DFT-PBEsol run on Cs2PbCrCl6 [I4/m, no. 87], Ag_Pb, 1 in 4 finished: lattice constant a = 7.385 Å, cell length c = 10.38 Å, mean dopant-site bond length (CN = 6) = 2.763 Å, lattice volume change on a per-atom basis = -2.897 %
PBEsol+D3(BJ) run on Ga4AlP3As2 [Cm], neutral Al-on-As antisite (next to 2 Al and 2 Ga), 30-atom cell (remark: doubtful) finished: total magnetic moment per cell = 0.482 μB, largest atomic spin magnetic moment = 0.045 μB
HISS run on NiTeO4 [Imma], (110) surface, 8.5 Å film (remark: not the ground state) finished: ionization potential = 7.40 eV
DFT-r2SCAN run on CsAuC2 [P4/mmm, no. 123], (110) slab, 13.4 Å film finished: calculated Eg = 1.95 eV